Task: estimate the LC-ωPBE-D3(BJ)/SMD//B3LYP-D4 result for H2PO4⁻-mediated Si–N bond breaking in the Si(OH)3-NH2 cluster model of silicon nitride in water (3 further explicit waters, etchant at 1 mol/L, associative path) (remark: this method missed its lab check; the change with temperature is unreliable; ωB97M-V's Si-N barriers are far below those from measured etch rates).
Answer: log₁₀(k_TST/s⁻¹) per bond (80 °C, [etchant] = 1 M) 7.8 and log₁₀(k_TST/s⁻¹) per bond (160 °C, [etchant] = 1 M) 7.1

Q: What does ωB97M-V/C-PCM//B3LYP-D4 give for aqueous Si–N bond cleavage by HF2⁻ at a Si(OH)-NH corner site of the Si4(NH)6 cage model of silicon nitride (other corners H-terminated) (3 further explicit waters, etchant at 1 mol/L, direct path with no adduct) (remark: this method missed its lab check; the change with temperature is unreliable; ωB97M-V's Si-N barriers are far below those from measured etch rates)?
A: The log₁₀(k_TST/s⁻¹) per bond (80 °C, [etchant] = 1 M) is 2.6.

Q: What does DLPNO-CCSD(T)/CBS//B3LYP-D4 plus ωB97M-V/SMD solvation give for the aqueous reaction Si(OH)3-OH + HF (Si-O bond cleavage) (2 further explicit waters, etchant at 1 mol/L, associative path) (remark: this method missed its lab check; the change with temperature is unreliable)?
A: The log₁₀(k_TST/s⁻¹) per bond (80 °C, [etchant] = 1 M) is 0.1.

Q: What does LC-ωPBE-D3(BJ)/SMD//B3LYP-D4 give for Si nitride Si-N scission by H3PO4 (Si(OH)3-NHSi(OH)3 cluster, aqueous phase) (3 further explicit waters, etchant at 1 mol/L, associative path) (remark: this method missed its lab check; the change with temperature is unreliable; ωB97M-V's Si-N barriers are far below those from measured etch rates)?
A: The log₁₀(k_TST/s⁻¹) per bond (80 °C, [etchant] = 1 M) is 5.5 and the log₁₀(k_TST/s⁻¹) per bond (160 °C, [etchant] = 1 M) is 4.7.

Task: estimate the ωB97M-V/C-PCM//B3LYP-D4 result for aqueous Si–O bond cleavage by H2O, assisted by H3PO4, in the low-k organosilicate model cluster Si(CH3)3-OSiH3 (3 further explicit waters, etchant at 1 mol/L, direct path with no adduct) (remark: this method missed its lab check; the change with temperature is unreliable).
Answer: log₁₀(k_TST/s⁻¹) per bond (80 °C, [etchant] = 1 M) -5.1 and log₁₀(k_TST/s⁻¹) per bond (160 °C, [etchant] = 1 M) -3.6

Task: estimate the PBE0-D3(BJ)/SMD//B3LYP-D4 result for the aqueous cleavage of the Ga-O bond of Ga(OH)2(H2O)-OGa(OH)2(H2O) (a cluster model of Ga2O3) by NH3 (3 further explicit waters, etchant at 1 mol/L, a path on which the metal first binds the new group) (remark: this method missed its lab check; the change with temperature is unreliable; the metal has fewer neighbors than in many solids, so may react far more easily than its film; the metal may hold too few waters; ωB97M-V's barriers on metals are below measured ones; forms with a further bridge, which can be much lower, were left out).
Answer: log₁₀(k_TST/s⁻¹) per bond (80 °C, [etchant] = 1 M) 6.6

Task: estimate the ωB97M-V/C-PCM//B3LYP-D4 result for the aqueous cleavage of the Si-O bond of Si(OH)-O at a bridgehead of the cage Si(OSiH2O)3SiH (a cluster model of SiO2) by OH⁻ (3 further explicit waters, etchant at 1 mol/L, associative path) (remark: this method missed its lab check; the change with temperature is unreliable).
Answer: log₁₀(k_TST/s⁻¹) per bond (80 °C, [etchant] = 1 M) 4.2

Q: What does ωB97M-V/C-PCM//B3LYP-D4 give for the aqueous oxidation of the Si-Si bond of SiH2(OH)-SiH2CH3 (a cluster model of carbon-doped silicon) by HO2⁻ (3 further explicit waters, etchant at 1 mol/L, multistep oxidation) (remark: this method missed its lab check; the change with temperature is unreliable)?
A: The log₁₀(k_TST/s⁻¹) per bond (80 °C, [etchant] = 1 M) is 7.8.

Task: estimate the ωB97M-V/C-PCM//B3LYP-D4 result for the aqueous oxidation of the Si-Si bond of SiH(OSiH3)2-SiH3 (a cluster model of silicon's native oxide) by HO2⁻ (3 further explicit waters, etchant at 1 mol/L, multistep oxidation) (remark: this method missed its lab check; the change with temperature is unreliable).
Answer: log₁₀(k_TST/s⁻¹) per bond (80 °C, [etchant] = 1 M) 6.4

Q: What does PBE0-D3(BJ)/SMD//B3LYP-D4 give for the splitting of TaO(OH)2-OTaO(OH)2 (model cluster for Ta2O5) at its Ta–O bond by the HF2⁻ anion together with the NH4⁺ cation in aqueous medium (3 further explicit waters, etchant at 1 mol/L, its parts already together, a path on which the metal first binds the new group) (remark: this method missed its lab check; the change with temperature is unreliable; rough, as its top isn't a saddle; the metal has fewer neighbors than in many solids, so may react far more easily than its film; the metal may hold too few waters; ωB97M-V's barriers on metals are below measured ones; forms with a further bridge, which can be much lower, were left out)?
A: The base-10 logarithm of the per-bond Eyring rate in s⁻¹ at 80 °C and a pre-associated etchant concentration of 1 mol L⁻¹ is 3.9.

Task: estimate the ωB97M-V/C-PCM//B3LYP-D4 result for Si-Sn bond breaking by H2O in the water-solvated SiH2(OH)-SnH3 cluster model of SiGeSn (3 further explicit waters, in pure water, direct path with no adduct) (remark: this method missed its lab check; the change with temperature is unreliable).
Answer: log10 of the Eyring rate constant per bond (s⁻¹) in pure water at 80 °C 2.9 and log10 of the Eyring rate constant per bond (s⁻¹) in pure water at 160 °C 3.3

Task: estimate the r²SCAN-D4/SMD//B3LYP-D4 result for the aqueous cleavage of the Ge-H bond of GeH(SiH3)(OH)-H (a cluster model of SiGe) by HF2⁻ (3 further explicit waters, etchant at 1 mol/L, associative path) (remark: this method missed its lab check; the change with temperature is unreliable; ωB97M-V's barriers for Ge and SiGe are far above those from measured etch rates).
Answer: log₁₀(k_TST/s⁻¹) per bond (80 °C, [etchant] = 1 M) -3.0